Calculated properties

Li5Ge (space group R32) was studied in MACE-MPA-0 (machine-learned potential) (remark: doubtful: the cell is unstable against strain in DFT), where its elastic constant C44 equals 12.62 GPa and its Poisson's ratio (Hill average) equals 0.344.
Ba3MnO4 (space group R-3c) was studied in rigid-ion Morse (force field) (remark: doubtful: it relaxed to a cell whose proportions differ from the given one's by over 8%), where its elastic constant C44 equals 24.16 GPa, its Poisson's ratio (Hill average) equals 0.283, its longitudinal speed of sound in a polycrystal equals 4.087 km/s, its transverse speed of sound in a polycrystal equals 2.248 km/s and its elastic Debye temperature equals 278.2 K.
BeHg3S2Se2 (space group R3m) was studied in PET-MAD-S 1.6+D3(BJ) (machine-learned potential), where its elastic constant C44 equals 14.81 GPa, its Poisson's ratio (Hill average) equals 0.371, its longitudinal speed of sound in a polycrystal equals 3.306 km/s, its transverse speed of sound in a polycrystal equals 1.496 km/s and its elastic Debye temperature equals 173.7 K.
HfMnIr2Co2Al2 (space group P-4m2) was studied in MACE-MPA-0 (machine-learned potential), where its elastic constant C44 equals 120.2 GPa, its Poisson's ratio (Hill average) equals 0.326, its longitudinal speed of sound in a polycrystal equals 5.031 km/s, its transverse speed of sound in a polycrystal equals 2.557 km/s and its elastic Debye temperature equals 355.2 K.
Within PET-OMat-S (machine-learned potential), PbGe14Si (space group P3m1) is found to have an elastic constant C44 of 31.11 GPa, a Poisson's ratio (Hill average) of 0.230, a longitudinal speed of sound in a polycrystal of 4.345 km/s, a transverse speed of sound in a polycrystal of 2.574 km/s and an elastic Debye temperature of 291.2 K.
Within PET-MAD-S 1.6 (machine-learned potential), HfTiNbGe (space group P4mm) is found to have an elastic constant C44 of 60.03 GPa, a Poisson's ratio (Hill average) of 0.350, a longitudinal speed of sound in a polycrystal of 4.368 km/s, a transverse speed of sound in a polycrystal of 2.100 km/s and an elastic Debye temperature of 269.3 K.
Within r²SCAN, Cs5CoSeO2 (space group P4/mmm) is found to have an elastic constant C44 of 6.76 GPa, a largest spin moment on one atom of 1.873 μB, a Poisson's ratio (Hill average) of 0.324, a longitudinal speed of sound in a polycrystal of 2.755 km/s, a transverse speed of sound in a polycrystal of 1.404 km/s and an elastic Debye temperature of 141.2 K.
Within PET-OMat-S (machine-learned potential), TiCo2RuSi5 (space group P3m1) (remark: doubtful: it relaxed to a cell whose proportions differ from the given one's by over 8%) is found to have an elastic constant C44 of 68.61 GPa, a Poisson's ratio (Hill average) of 0.375, a longitudinal speed of sound in a polycrystal of 6.289 km/s, a transverse speed of sound in a polycrystal of 2.810 km/s and an elastic Debye temperature of 390.0 K.
Cu2SiP2 (space group I-42d) was studied in PET-OMAD-S (machine-learned potential), where its elastic constant C44 equals 28.13 GPa, its Poisson's ratio (Hill average) equals 0.357, its longitudinal speed of sound in a polycrystal equals 5.852 km/s, its transverse speed of sound in a polycrystal equals 2.756 km/s and its elastic Debye temperature equals 371.4 K.
Within PET-OMAD-S (machine-learned potential), Nb4SnC3 (space group P6_3/mmc) is found to have an elastic constant C44 of 111.3 GPa, a Poisson's ratio (Hill average) of 0.279, a longitudinal speed of sound in a polycrystal of 6.359 km/s, a transverse speed of sound in a polycrystal of 3.521 km/s and an elastic Debye temperature of 493.4 K.
Na2TlNbO4 (space group I-42m) was studied in LDA, where its elastic constant C44 equals -3.99 GPa.
Within SevenNet-0 (machine-learned potential), Pb2B2SiO7 (space group P-42_1m) is found to have an elastic constant C44 of 45.64 GPa, a Poisson's ratio (Hill average) of 0.307, a longitudinal speed of sound in a polycrystal of 5.575 km/s, a transverse speed of sound in a polycrystal of 2.944 km/s and an elastic Debye temperature of 429.2 K.